Calculated properties

- tetragonal Au4LaY (101) surface (P4/mmm), 10.4 Å thick film: DFT-PBEsol vacuum work function 4.34 eV